free-standing α-Al2O3(0001) thin film (corundum, R-3c, 7 cation layers), orientation given for a 4.8 × 4.8 × 13.0 Å bulk cell, 2×2 slab cell, adsorbate-free
functional: r2SCAN+rVV10
remark: not checked against measurements
surface energy (mean of both faces): 2.15 J/m2
energy relative to the bulk α (corundum, R-3c) phase: 374.5 meV per cation
magnitude of the difference between its faces' vacuum levels: 0.01 eV

freestanding Hf0.5Zr0.5O2 membrane with (110) faces and 8 cation layers, derived from the monoclinic P21/c polymorph, alternating Hf and Zr planes, 1 O replaced by NH per 38 Å² cell on each surface
functional: r2SCAN+rVV10
remark: not checked against measurements
surface energy (mean of both faces, relative to the crystal and free NH3 and H2O at 0 K): 2.30 J/m2
energy relative to the bulk monoclinic (P21/c) phase and free NH3 and H2O at 0 K: 684.9 meV per cation
energy of the crystal that it was cut from relative to the bulk monoclinic (P21/c) phase: 0.4 meV per cation
energy change from the bare film (per O replaced by NH, taking up NH3 and giving off H2O, negative if favorable): 1.174 eV

freestanding (10-10)-oriented film of wurtzite GaN (P63mc, 6 cation layers thick), 2×1 slab, coverage of 5 H2O per 33 Å² on each face
functional: PBEsol on r2SCAN+rVV10 geometries
remark: the same calculation in r2SCAN+rVV10 missed its lab check
surface energy (mean of both faces, relative to the crystal and free H2O at 0 K): -1.53 J/m2
energy change from the bare film (per H2O taken up, negative if favorable): -1.362 eV

substrate-free ZrO2 film 5 cation layers thick, cut parallel to the (101) plane of the tetragonal P42/nmc crystal, ε∥ = -1.5% (biaxial), both faces clean, (hkl) in the 3.6 × 3.6 × 5.2 Å setting
functional: r2SCAN on r2SCAN+rVV10 geometries
remark: not checked against measurements
surface energy (mean of both faces, relative to the equally strained crystal): 1.14 J/m2
energy relative to the bulk monoclinic (P21/c) phase without strain: 405.7 meV per cation
energy of the equally strained crystal that it was cut from relative to the bulk monoclinic (P21/c) phase without strain: 91.4 meV per cation
magnitude of the difference between its faces' vacuum levels: 0.00 eV

freestanding HfO2 membrane with (101) faces and 12 cation layers, derived from the monoclinic P21/c polymorph, no adsorbates
functional: r2SCAN on r2SCAN+rVV10 geometries
remark: not checked against measurements
surface energy (mean of both faces): 1.87 J/m2
energy relative to the bulk monoclinic (P21/c) phase: 397.8 meV per cation
magnitude of the difference between its faces' vacuum levels: 0.01 eV

nickel monosilicide(101) surface [Pnma], outer planes as cut: Si/Si/Si/Si at depths of 0.0/0.6/1.4/2.0 Å, axes: 5.2 × 3.4 × 5.6 Å
functional: optB88-vdW//rev-vdW-DF2
remark: not checked against measurements
surface energy (at mid-range chemical potentials): 2.35 J/m2

a free-standing (100) film of 6 cation layers cut from rutile (P42/mnm) TiO2, 2×2 cell, with 3 NH3 taken up on each face per 54 Å² cell
functional: PBEsol on r2SCAN+rVV10 geometries
remark: not checked against measurements
surface energy (mean of both faces, relative to the crystal and free NH3 at 0 K): -0.06 J/m2
energy change from the bare film (per NH3 taken up, negative if favorable): -0.978 eV

HfSi [Pnma], (110) surface, outer planes as cut: Si/Si/Hf/Hf at depths of 0.0/0.3/0.7/1.2 Å, axes: 6.9 × 3.8 × 5.2 Å
functional: optB88-vdW//rev-vdW-DF2
remark: not checked against measurements
surface energy (at mid-range chemical potentials): 1.89 J/m2

tantalum trialuminide(102) surface [I4/mmm], axes: 3.8 × 3.8 × 8.6 Å
functional: r2SCAN+rVV10//rev-vdW-DF2
remark: not checked against measurements
surface energy: 2.61 J/m2

cobalt disilicide(100) surface [Fm-3m], outer planes as cut: Co/Si2/Co/Si2 at depths of 0.0/1.3/2.7/4.0 Å
functional: RPBE//rev-vdW-DF2
remark: not checked against measurements
surface energy (at mid-range chemical potentials): 2.53 J/m2

molybdenum(211) surface [Im-3m], non-reconstructed
functional: RPBE on rescaled PBEsol geometries
remark: not checked against measurements
surface energy: 2.75 J/m2
measured: Mo (Im-3m): mean surface energy = 2.6 J/m²

PtSi [Pnma], (100) surface, outer planes as cut: Pt/Pt/Si/Si at depths of 0.0/0.1/1.0/1.9 Å, axes: 5.7 × 3.6 × 6.0 Å
functional: RPBE//rev-vdW-DF2
remark: not checked against measurements
surface energy (at mid-range chemical potentials): 1.45 J/m2

free-standing (110) film of 10 cation layers cut from zinc blende (F-43m) AlN, Miller indices referred to a 4.4 × 4.4 × 4.4 Å cell, clean surface
functional: one-shot HSE06 on r2SCAN+rVV10 orbitals and geometries
remark: not checked against measurements
surface energy (mean of both faces): 2.46 J/m2
energy relative to the bulk wurtzite (P63mc) phase: 464.7 meV per cation
energy of the crystal that it was cut from relative to the bulk wurtzite (P63mc) phase: 51.4 meV per cation

titanium nitride(332) surface [Fm-3m], off-axis (111) (N termination), non-reconstructed, step termination of second-lowest PBEsol energy at midpoint μ, min. coordination 2 at N, nitrogen surplus of 0.33 atoms/period after accounting for bulk and terraces
functional: r2SCAN+rVV10 on rescaled PBEsol geometries
remark: not checked against measurements; a single point with large forces left, so relaxing it would change the energy; may include a rearrangement that the flat terrace's cell can't make
surface energy (chemical potentials midway between the pure elements' limits): 4.32 J/m2